DFT results

Task: estimate the HSE06 + SOC result for holes in BaHfOS2 (space group P4/mmm).
Answer: highest power factor over relaxation time (300 K) 14 ×10¹⁰ W/(m K² s), highest power factor over relaxation time (600 K) 47 ×10¹⁰ W/(m K² s) and highest power factor over relaxation time (900 K) 86 ×10¹⁰ W/(m K² s)

Task: estimate the r2SCAN+rVV10 result for AuAsSe (space group Cm).
Answer: vibrational free energy (50 K) 25 meV/atom, vibrational free energy (100 K) 19 meV/atom, vibrational free energy (200 K) -6 meV/atom, vibrational free energy (298 K) -42 meV/atom, vibrational free energy (600 K) -195 meV/atom and vibrational free energy (1000 K) -458 meV/atom

Task: estimate the r2SCAN+U result for La$_4$FeGa$_3$O$_{12}$ (space group P$\bar{1}$) (remark: without LO-TO splitting).
Answer: highest zone-center phonon frequency 699 cm-1

Q: What does r2SCAN meta-GGA give for HoP$_5$ (space group P2$_1$/m) (at 300 K)?
A: The lattice thermal conductivity (a) is 6.4 W/(m K), the lattice thermal conductivity (b) is 9.1 W/(m K) and the lattice thermal conductivity (c) is 7.9 W/(m K).

Task: estimate the HSE06 + SOC result for MoO$_3$ (space group P4/nmm).
Answer: undoped conductivity over relaxation time (600 K) 0.0094 ×10¹⁸ per Ω m s and undoped conductivity over relaxation time (900 K) 0.19 ×10¹⁸ per Ω m s

Q: What does r2SCAN+rVV10 give for Sr$_2$MgP$_2$ (space group Cmc2$_1$)?
A: The isochoric specific heat at 298 K is 0.442 J/(g K).

Task: estimate the r2SCAN meta-GGA result for Hf3O3N2 (space group Cmc21).
Answer: elastic constant (C44) 96.3 GPa, elastic constant (C55) 95.9 GPa and elastic constant (C66) 39.4 GPa

Task: estimate the r2SCAN meta-GGA result for zinc-blende GaN (space group F$\bar{4}$3m).
Answer: nearest neighbours (Ga–N) 1.95 Å

Task: estimate the HSE06 hybrid DFT result for GdBiO$_3$ (space group R$\bar{3}$).
Answer: electronic permittivity 4.71, refractive index 2.17, birefringence 0.072, reflectance below the gap 0.136 and electronic polarisability 10.5 Å³ per formula unit

Task: estimate the r2SCAN meta-GGA result for Ca$_2$Al$_2$O$_5$ (space group Fmmm) (at 600 K).
Answer: frequency below which heat is carried in 100 nm grains (50%) 111 cm-1 and frequency below which heat is carried in 100 nm grains (90%) 597 cm-1

Task: estimate the HSE06 + SOC result for hole-type charge carriers in W$_3$MoSe$_6$S$_2$ (space group P3m1).
Answer: Seebeck coefficient at 900 K (doping 1e+18 per cm³) 266 μV/K, Seebeck coefficient at 900 K (doping 1e+19 per cm³) 405 μV/K, Seebeck coefficient at 900 K (doping 1e+20 per cm³) 222 μV/K and Seebeck coefficient at 900 K (doping 1e+21 per cm³) 84 μV/K

Task: estimate the r2SCAN+rVV10 result for Ca5Te4Se (space group Immm).
Answer: highest phonon frequency 238 cm-1, highest longitudinal phonon frequency at gamma 238 cm-1, mean phonon frequency 131 cm-1, Debye temperature of the mean phonon frequency 251 K, widest phonon gap 0 cm-1 and zero point energy 24.3 meV/atom